First-principles data

Al2S6SiSr (C2/c, No. 15), (131) surface, S termination above Sr
functional: r²SCAN+rVV10
surface energy σ: 0.55 J/m²

La2Mo3O12 (C2/c, No. 15), (010) surface, 2 O termination above 4 O, from the bulk band edges
functional: r2SCAN
electron affinity χ: 4.05 eV

briartite (Cu2FeGeS4), neutral point defect Va_{S}, S-rich
functional: r2SCAN
ΔE_f without atomic relaxation: 3.42 eV
change in total magnetic moment: 0.0 μ_B

orthorhombic-I HfO2 (Pbca, No. 61), point defect O_{i}, in the growth that favours it most
functional: r²SCAN with HSE06 band edges
energy of defect formation with the Fermi level at the gap centre: 1.86 eV

Ge2Pd13 (P-1, No. 2), (1-21) surface, Ge2Pd13 termination above Ge2Pd13
functional: r2SCAN
isotropic surface stress f (tensile positive): 2.7 N/m

BaMoO4 (I41/amd, No. 141), (110) surface, 2 O termination above BaMo
functional: r2SCAN
energy of occupied surface states above the valence band maximum: 0.36 eV
isotropic surface stress f (tensile positive): 0.7 N/m

CrRh2Te4 (C2/m, No. 12), (100) surface, 2 Te termination above 2 Rh
functional: r2SCAN
workfunction: 5.12 eV

BaSr3F8 (Pm-3m), interstitial Sr, in the growth that favours it most
functional: r²SCAN with HSE06 band edges
energy of defect formation with the Fermi level at the gap centre: -2.62 eV

Cr4CuInSe8 (F-43m, No. 216), copper–indium anti-site defect pair, charge: 0
functional: r2SCAN
swap energy ΔE_swap for two nearby atoms: 0.48 eV

B6BrCs3H12Se4 (P63mc, No. 186), point defect F_{Se}, site 6c at 0.23 0.77 0.6
functional: r²SCAN with HSE06 band edges
no. of unpaired electrons for defect charge +1: 0.00
no. of unpaired electrons for defect charge 0: 1
no. of unpaired electrons for defect charge -1: 0.00

α-GeTe, point defect Sn_{Te}, in the growth that favours it most
functional: r²SCAN+rVV10 with HSE06 band edges
energy of defect formation with the Fermi level at the gap centre: 1.18 eV

C12H10N2O4SZn (C2/c, No. 15)
functional: r²SCAN+rVV10
minimum H–C interatomic distance: 1.08 angstrom
minimum N–C interatomic distance: 1.34 angstrom
nearest-neighbour C–C distance: 1.35 angstrom
minimum O–S interatomic distance: 1.46 angstrom
minimum Zn–O interatomic distance: 1.94 angstrom

rock salt SeSr (Fm-3m, No. 225), point defect Y_{Sr}
functional: r²SCAN+rVV10 with HSE06 band edges
remark: further charges may be stable
no. of unpaired electrons for defect charge +1: 0.00
no. of unpaired electrons for defect charge 0: 1

α-quartz O2Si, (Ga_{Si}–Sn_{Si}) defect complex
functional: r2SCAN
remark: the host may rearrange around Ga_Si–Sn_Si(+1)
E_b (Ga_{Si}[+] + Sn_{Si}[0] ⇌ (Ga_{Si}–Sn_{Si})[+], energy cost of separating the pair): 0.04 eV

As2Mg (I4122, No. 98), point defect Te_{As}
functional: r²SCAN with HSE06 band edges
charge-state transition level (+/0) referenced to the VBM: 1.36 eV
charge-state transition level (+/0) under the CBM: 0.13 eV

InNbO4 (P2/c, No. 13), vanadium substitutional on niobium
functional: r²SCAN with HSE06 band edges
charge-state transition level (0/−) referenced to the VBM: 3.35 eV
charge-state transition level (0/−) under the CBM: 1.45 eV
charge-state transition level (−/2−) referenced to the VBM: 4.13 eV
charge-state transition level (−/2−) under the CBM: 0.67 eV

C4Ta3Ti (Pm-3m, No. 221), neutral point defect Va_{C}, site 3d at 0.5 0 0, C-rich
functional: r2SCAN
formation enthalpy: 0.75 eV

GaInSb (48.9% Ga) (F-43m, No. 216), random mixed crystal
functional: r²SCAN+rVV10
mean first-shell distance R for Ga–Sb pairs: 2.67 angstrom
mean first-shell distance R for In–Sb pairs: 2.81 angstrom

TeZn (F-43m, No. 216), tellurium-vacancy-assisted migration of tellurium-site chlorine, zinc-blende, q = +1
functional: r2SCAN
E_m (3D): 1.96 eV

(Co0.75Rh0.25)2MnGe (Fm-3m, No. 225), random mixed crystal
functional: r2SCAN
average sphere-integrated spin moment magnitude per Co atom: 1.18 μ_B
average sphere-integrated spin moment magnitude per Rh atom: 0.23 μ_B
average sphere-integrated spin moment magnitude per Mn atom: 3.34 μ_B

alpha-Al2O3 (R-3c), Al vacancy
functional: HSE06
remark: v_Al can rearrange into a lower defect; another spin is within 0.1 eV
spin magnetic moment in the 0 charge state: 3 μ_B

MgSe3Zn2 (Cc, No. 9), point defect Se_{Zn}, site 4a at 0.0 0.42 0.0
functional: r²SCAN with HSE06 band edges
charge-state transition level (−/2−) referenced to the VBM: 1.99 eV
charge-state transition level (−/2−) under the CBM: 0.79 eV

BiO2Y2 (I4/mmm, No. 139), Al in dilute solid solution
functional: r2SCAN
remark: it replaces Y
enthalpy of dissolution per solute atom at saturation: 1.13 eV
misfit volume ΔV: -7.3 Å³ per solute atom

weberite-type La3TaO7 (Cmcm), (110) surface, ending in half a plane of O over 2 O and La, from the bulk band edges
functional: HSE06
electron affinity χ: 1.29 eV